alpha-CsCl (110) (t_film = 5.6 Å) was studied in r²SCAN, where its electron affinity χ equals 0.59 eV. A 2D sheet of monoclinic ordered MgCl₀.₅Br₁.₅ (space group P2/m) (1 monolayer) was studied in PBE+D3, where its electron affinity χ equals 2.34 eV. α-PbF₂ (001) (t_film = 7.6 Å) was studied in r²SCAN, where its electron affinity χ equals 1.71 eV. A 2D sheet of rhombohedral BiSbS₃ (space group R3m) (1 monolayer) was studied in PBE+D3(BJ) (remark: doubtful), where its electron affinity χ equals 5.16 eV. A 2D sheet of rhombohedral ordered In₀.₅Ga₀.₅Se (space group R3m) (number of layers: 4) was studied in r2SCAN+D3(BJ) (remark: doubtful), where its electron affinity χ equals 4.96 eV. The (110) surface of half-Heusler TiNiSn (space group F-43m) (4.1 Å film) was studied in PBEsol, where its electron affinity χ equals 4.17 eV. Within r²SCAN, chalcopyrite AgGaSe₂ (110) (t_film = 4.2 Å) is found to have an electron affinity χ of 3.62 eV. rhombohedral BAlP₂ (112̄0) (space group R3m) (t_film = 3.5 Å) was studied in HSE06, where its electron affinity χ equals 3.78 eV. Within AM05, the (010) surface of M'-YTaO4 (space group P2/c) (10.8 Å film) is found to have an electron affinity χ of 3.30 eV. A 2D sheet of ordered InSe₀.₆₂₅S₀.₃₇₅ was studied in HSE03, where its electron affinity χ equals 4.30 eV. Within WC, monoclinic ordered Hf₀.₅Zr₀.₅O₂ (100) (space group P2₁) (t_film = 5.1 Å) is found to have an electron affinity χ of 3.79 eV. monoclinic GeSiN₂O (001) (space group P2₁) (t_film = 19.2 Å) was studied in WC, where its electron affinity χ equals 3.61 eV.